Q: What does PBE0-D3(BJ) give for the gas-phase reaction TeMe(SiH3) → TeMe + SiH3 (remark: spin-orbit coupling is treated only roughly)?
A: The bond dissociation enthalpy at 298 K is 252.4 kJ/mol and the ΔrS(298 K, 1 bar) is 142 J/(mol K).

Q: What does r2SCAN+rVV10 give for wurtzite ZnS alloyed with Ca at 16.7% of the cation sites (stress-free, one quasi-random Zn40Ca8S48 cell, single domain) (remark: not checked against measurements; functionals disagree widely)?
A: The piezoelectric stress coefficient e<sub>33</sub> is 0.85 C/m².

Q: What does r2SCAN give for H in an interstitial position next to Al-site C in α-Al<sub>2</sub>O<sub>3</sub> [R-3c, No. 167] (charge +2, C1 symmetry, local vibrational mode: the 3rd highest of 6) (remark: its lab check passed, but had no case like this; may depend on the cell's size and k-points)?
A: The mode frequency (harmonic) is 1475 cm^-1, the vibrational frequency in the harmonic approximation with the defect's C labelled as ¹³C rather than ¹²C is 1433 cm^-1 and the harmonic vibrational frequency with ¹⁸O substituted for ¹⁶O at an O site 1.29 Å from the defect C atom is 1463 cm^-1.

Task: estimate the PBEsol on HSE06 geometries result for Ga-site P in GaAs (charge +1, spin 1/2, about C3v symmetry, nucleus: As with 4 Ga at 2.45 to 2.46 Å, 3.99 Å from the atom with the most spin, mean of 6 alike) (remark: the isotropic part lacks core polarization; in a test radical the isotropic part was over 25% off the all-electron value).
Answer: isotropic hyperfine coupling to arsenic-75 48.6 MHz and ⁷⁵As anisotropic hyperfine constant b (A∥ = a + 2b) 3.03 MHz

Task: estimate the LAK on r2SCAN geometries result for GaAs (F-43m) with Ge replacing 3.12% of the As atoms (6.9×10²⁰ cm⁻³) (periodic array of neutral dopants, at the undoped r2SCAN lattice, no spin-orbit coupling) (remark: not checked against measurements).
Answer: no. of itinerant holes per dopant atom 1

Q: What does HSE06-D3(BJ)//r2SCAN+rVV10 give for the ligand transfer F* + TiCl4 → Cl* + TiFCl3, which hands Cl to a top Zn atom (originally bonded to 4 F and 1 O) on fluorinated w-ZnO(10-10) (11.9 F/nm²) (1.34 nm² cell) (remark: not checked against measurements; includes a rearrangement after desorption; the surface is metastable, as it has a lower form)?
A: The product desorption energy is -0.18 eV.

Task: estimate the ωB97X-D3(BJ) result for gaseous MnO3 (name: manganese trioxide).
Answer: Hirshfeld charge q(Mn) 0.65 e, charge on each oxygen atom by Hirshfeld partitioning -0.22 e, spin population (Hirshfeld) of the manganese atom 1.30 and unpaired spin population on each oxygen from Hirshfeld analysis -0.10

Q: What does r2SCAN + T-matrix and Boltzmann transport give for substitutional W in C [Fd-3m, No. 227] (charge +1, 1 unpaired electron, no free-carrier scattering, 1e20 defects/cm³) (remark: this method missed its lab check on dopants that give free carriers; leaves out scattering by the defect's spin or reorientation; rough, as its electronic state depends on the k-points; the force constants are rough)?
A: The mode-averaged phonon scattering rate at 4 THz due solely to defect-induced mass disorder is 26 ns⁻¹, the mode-averaged phonon scattering rate at 6 THz due solely to defect-induced mass disorder is 1400 ns⁻¹, the mode-averaged phonon scattering rate at 8 THz due solely to defect-induced mass disorder is 240 ns⁻¹, the mode-averaged phonon scattering rate at 12 THz due solely to defect-induced mass disorder is 75 ns⁻¹, the mode-averaged phonon scattering rate at 16 THz due solely to defect-induced mass disorder is 54 ns⁻¹ and the mode-averaged phonon scattering rate at 24 THz due solely to defect-induced mass disorder is 76 ns⁻¹.

Task: estimate the scalar-relativistic r2SCAN result for the isolated neutral Ga–I diatomic system (lowest electronic state found, relative to the separate atoms) (remark: not checked against measurements).
Answer: interatomic potential at 1.3 Å 48.79 eV, interatomic potential at 1.4 Å 31.92 eV, interatomic potential at 1.5 Å 20.48 eV, interatomic potential at 1.6 Å 12.61 eV, interatomic potential at 1.8 Å 3.393 eV and interatomic potential at 2 Å -0.965 eV

Q: What does PBEsol on r2SCAN+rVV10 geometries give for perovskite-phase SrZrO<sub>3</sub> with Ca occupying 6 of the Sr sites in 8 formula units (one quasi-random cell, stress-free, space group P21/m, pseudocubic axes a ≤ b ≤ c) (remark: not checked against measurements)?
A: The mean Z*<sub>aa</sub>(Ca) is 2.37 e, the mean Born effective charge Z*<sub>bb</sub> of Ca is 2.39 e, the ⟨Z*<sub>cc</sub>⟩ of Ca is 2.53 e, the mean Z*<sub>aa</sub>(Sr) is 2.38 e, the mean Born effective charge Z*<sub>bb</sub> of Sr is 2.63 e and the ⟨Z*<sub>cc</sub>⟩ of Sr is 2.34 e.

Task: estimate the r2SCAN+rVV10 result for lithium- and tantalum-codoped wurtzite AlN, with 4.17% and 4.17% of cation sites occupied, respectively (stress-free, one quasi-random Al44Li2Ta2N48 cell).
Answer: density 3.668 g cm⁻³, effective IR-active phonon frequency for E ⊥ c 654 cm^-1 and effective polar-mode frequency along the c-axis 576 cm^-1

Q: What does B2GP-PLYP-D3(BJ)//ωB97X-D3(BJ) give for the gas-phase dissociative ionization e⁻ + PdCl2 → PdCl⁺ + Cl + 2 e⁻ (remark: not checked against measurements)?
A: The 0 K thermochemical threshold energy is 11.96 eV.